Computed values

* aluminum substituted for one ruthenium atom 0.2 Å beneath the CsCl-type RuSi(110) surface terminated by both ruthenium and silicon: rev-vdW-DF2 vertical position of Al above the clean surface's outermost atoms 0.07 Å, Al displacement from the ideal lattice site 0.24 Å, distance between Al and the closest Ru atom 2.67 Å, distance between Al and the closest Si atom 2.68 Å, Bader net atomic charge Q(Al) 1.45 e, Δr_max (host atoms) 0.27 Å
* single F atom inserted into amorphous TiN, in one cell, at the highest saddle of the easiest endless path, with nearby atoms Ti 2.03, Ti 2.03, Ti 2.09, N 2.23 Å away, without zero-point energy: r2SCAN (remark: not checked against measurements; for H in metallic glasses such barriers are mostly above the measured ones; a learned potential made the glass) activation energy for permeation per atom relative to F2 gas -1.94 eV, diffusion activation energy 2.33 eV
* ZrNi4P2 [P42/mnm], geometry optimized at the r²SCAN level: r2SCAN+SOC + Boltzmann transport with a constant relaxation time (remark: the same calculation in r2SCAN missed its lab check on Hall coefficients for a constant mean free path) weak-field ordinary Hall coefficient at 295 K with the magnetic field along the a axis 1.16 ×10⁻¹⁰ m³/C, 295 K low-field ordinary Hall coefficient (B along c, electrons negative, holes positive) 2.64 ×10⁻¹⁰ m³/C, orientation-averaged normal Hall coefficient at 295 K (low field, negative for n-type conduction) 1.65 ×10⁻¹⁰ m³/C
* amorphous SiO2 with 4.1 OH per nm², reaction O-H* + Ru(chd)(CO)3 → O-Ru(CO)3(chd·H)* (Ru(chd)(CO)3 = tricarbonyl(1,3-cyclohexadiene)ruthenium) at a full inhibitor layer of trimethoxy(propyl)silane (bound by Si(nPr)(OMe)3 + H* → SiC5H13O2* + CH4O; 2.8 per nm²), less one molecule per cell,, 1.45 nm² cell, gas at 10 Pa: transition-state theory on r2SCAN+rVV10 (remark: not checked against measurements; one patch of a glass that a learned potential made; the product can fall back, so it assumes a further step that takes 1 s; the slab has a lower form; with estimated vibrations) log10 of the net rate per site in s⁻¹ at 150 °C, for this reaction in the absence of competing ones -22.9, log10 of the net rate per site in s⁻¹ at 250 °C, for this reaction in the absence of competing ones -21.5, log10 of the net rate per site in s⁻¹ at 350 °C, for this reaction in the absence of competing ones -20.5
* reduced-density amorphous InGaZnO4 (ρ = 5.24 g cm⁻³), O atom (bonded to 1 In and 2 Ga; 3.28 Å from the defect) at interstitial H (charge -1; as a hydroxyl; nearest metals Ga at 2.5 Å, In at 2.6 Å, In at 2.9 Å, Ga at 2.9 Å and In at 3.0 Å): r2SCAN (remark: such values missed their lab check; a learned potential made the glass; metals trap two of the electrons, and in HSE06 such forms are almost never as stable as charge +1; includes a lasting rearrangement of the glass) ¹⁷O quadrupole coupling constant (C_Q) 4.96 MHz, η (EFG) 0.67
* free-standing (111) slab of polar orthorhombic (Pca21) HfO2 with 5 cation layers, polar c direction, ε∥ = -1.5% (biaxial), each 44 Å² cell carrying 1 extra OH⁻ on its positive surface and 1 extra H⁺ on its negative surface: r2SCAN+rVV10 (remark: not checked against measurements; sensitive to the arrangement of H; the k-mesh can miss a band edge) ionisation energy of the positively polarised face 6.56 eV, ionization potential (IP) of the negative polar face 6.25 eV, electron affinity χ of the positively poled surface 2.01 eV, depth of the conduction band minimum below the vacuum level of the negative polar face 1.70 eV, calculated band gap (counting any surface states) 4.55 eV
* aqueous conversion of [Bi(C2O4)(H2O)6]⁺ (square antiprismatic, singlet, ligand bound by 2 carboxyl O) to [Bi(C2O4)(H2O)5]⁺ (pentagonal bipyramidal, singlet, ligand bound by 2 carboxyl O), balanced by liquid water; ligand, in any protonation state: oxalate: PBE0-D3(BJ)/SMD//B3LYP-D4 with no outer waters (remark: not checked against measurements) standard Gibbs free energy change at 25 °C -4.8 kJ/mol
* β-Si3N4(0001) with a mixed termination of Si-H at 6.0 nm⁻² and NH at 6.0 nm⁻², reaction N-H* + RuO4 → N-RuO3(OH)*, simulation cell cross-section 1.50 nm²: rev-vdW-DF2//r2SCAN+rVV10 (remark: not checked against measurements) energy of the adsorbed products relative to the separated reactants 0.88 eV
* gaseous NiH2, name: nickel dihydride: ωB97M-V without VV10//ωB97X-D3(BJ) (remark: a ground state's spin is unsure) μ 1.97 D
* otherwise H-covered Si(110), reaction H2O(g) → OH* + H* (dissociative adsorption) at two bonded surface atoms (bare Si and bare Si), 1.25 nm² cell: transition-state theory on RPBE//r2SCAN+rVV10 (remark: r2SCAN+rVV10 missed its lab check on barriers) log k (base 10, s⁻¹) referenced to the adsorbed state, T = 800 °C 11.0
* absorbed moisture (a single H2O, molecular or as two -OH groups) in amorphous indium-gallium-zinc oxide with a metal atom ratio of 10:1:1, at a site beside a void where it rests at charge 0 as two hydroxyls, with O bonded to In at 2.26 Å, In at 2.32 Å, In at 2.33 Å, and O bonded to In at 2.15 Å, In at 2.18 Å, Fermi level at the conduction band minimum, against water vapour: r2SCAN (remark: a learned potential made the glass; not checked against measurements, and a related check on crystals missed; without dispersion; one site in one model) energy of formation for charge state 0 -1.48 eV
* gas-phase reaction Ta(OMe)5 + HF → TaF(OMe)4 + MeOH: ωB97M(2)//PBE0-D3(BJ) (remark: not checked against measurements) reaction enthalpy ΔHr at T = 298 K -42.2 kJ/mol
* gaseous SnF2Cl, name: chlorodifluorotin: PBE0-D3(BJ)//ωB97X-D3(BJ) (remark: not checked against measurements) ionization energy without geometry relaxation 10.53 eV, adiabatic ionisation potential (AIP) 9.55 eV, EA_vert 3.34 eV, EA (adiabatic) 4.01 eV, negative-ion vertical detachment energy 4.46 eV
* amorphous In-Ga-Zn oxide (In:Ga:Zn = 1:3:2), Ga atom (bonded to 4 O; 3.77 Å from the defect) at interstitial H (charge -1; as a hydroxyl; nearest metals Zn at 2.5 Å, In at 2.7 Å, Ga at 2.8 Å, In at 2.8 Å and In at 3.0 Å): r2SCAN (remark: such values missed their lab check; a learned potential made the glass; metals trap two of the electrons, and in HSE06 such forms are almost never as stable as charge +1; includes a lasting rearrangement of the glass) ⁷¹Ga QCC (C_Q) -22.9 MHz, η (EFG) 0.76
* Mg/Zr co-substituted wurtzite GaN with cation-site fractions of 12.5% Mg and 12.5% Zr, 0 GPa, Ga36Mg6Zr6N48 quasirandom supercell, single configuration, one polar domain: HSE06 (remark: the same calculation in r2SCAN+rVV10 missed its lab check) 33 component of the piezoelectric strain tensor d 9.0 pm/V, 31 component of the piezoelectric strain tensor d -3.5 pm/V, 15 component of the piezoelectric strain tensor d -3.1 pm/V, effective piezoelectric coefficient d33,f of a clamped film along c 6.16 pm/V
* dissociation of WCl4(NH2)⁺ into WCl4 and NH2⁺ in the gas phase: ωB97M-V//ωB97X-D3(BJ) (remark: not checked against measurements) 0 K dissociation energy 5.62 eV
* gaseous Ni(CO)3(PMe3), name: tricarbonyl(trimethylphosphine)nickel: r2SCAN-D4//ωB97X-D3(BJ) (remark: not checked against measurements; the double hybrid and the other functionals disagree; the ion is at best metastable; a dipole-bound anion wouldn't show in this basis) EA (adiabatic) -0.18 eV
* AlN, missing N atom, net magnetization 0 μB (q = +1), 1 μB (q = 0): r2SCAN (remark: such barriers missed their lab check, and real ones can be far lower) nonradiative electron capture barrier in the Marcus approximation, charge state +1 before capture 0.04 eV, ΔEb for hole capture, q = 0 (classical, from potential energy curves along the configuration coordinate) 2.35 eV, activation barrier for capture of a hole at charge 0, Marcus model 1.94 eV
* gas-phase dissociative electron attachment e⁻ + GeH2(NMe2)2 → GeH2(NMe2)⁻ + NMe2: r2SCAN-D4//ωB97X-D3(BJ) (remark: not checked against measurements) thermochemical threshold Eth(0 K) 1.21 eV
* Cl atom elimination from AlClBr upon gas-phase electron capture to leave the AlBr⁻ anion: ωB97M-V//ωB97X-D3(BJ) (remark: not checked against measurements) thermochemical threshold Eth(0 K) 2.74 eV
* gaseous HfCl3(NH2), name: amidotrichlorohafnium: ωB97M-V//ωB97X-D3(BJ) Hf-centred 5d character of the orbital holding the additional electron in the structurally relaxed anion 58 %, Hf-centred 6s character of the orbital holding the additional electron in the structurally relaxed anion 27 %, Cl-centred 3p character of the orbital holding the additional electron in the structurally relaxed anion 5 %, fraction of the excess-electron orbital not spanned by the occupied free-atom shells at the anion equilibrium geometry 8 %, r_rms of the extra electron's orbital in the relaxed anion 1.8 Å
* HF adsorbed on the hydroxylated (0001) surface of α-Al2O3 carrying 5.1 terminal and 5.1 bridging OH per nm², molecularly adsorbed at 0.73 per nm²: rev-vdW-DF2//r2SCAN+rVV10 (remark: not checked against measurements; at best metastable, as a reacted form is lower in r2SCAN+rVV10) adsorption energy E_ads (negative = exothermic) -0.84 eV
* the aqueous equilibrium [VO2F(OH)]⁻ + HF ⇌ [VO2F2]⁻ + H2O: r2SCAN-D4/SMD//B3LYP-D4 with 12 explicit outer waters (remark: not checked against measurements, and ωB97M-V/SMD's mean absolute error on binding constants is 1.8 log units) log_10 K (25 °C) -0.7
* amorphous indium gallium oxide with an atomic In:Ga ratio of 1:2, Ga atom (neighbours O at 1.79, 1.88 and 1.89 Å; nearest metal Ga at 2.73 Å; 2.04 Å from the defect) with the most spin in its sphere at an O vacancy (charge +1; the missing O was bonded to 3 Ga; nearest metals Ga at 1.8 Å, Ga at 2.0 Å, Ga at 2.2 Å, In at 3.3 Å and Ga at 3.4 Å): LAK on r2SCAN geometries (remark: a learned potential made the glass; this form is never the stable one in HSE06) l = 0 component of the spin population in the atom's PAW augmentation sphere 0.086 electrons, p-orbital spin population in the atom's PAW sphere 0.099 electrons, d spin density integrated over the atom's PAW sphere 0.006 electrons